When AlO3Ti in R32 is calculated with r2SCAN (remark: the crystal is unstable), the energy released on reaction with ice is 2.65 eV per molecule.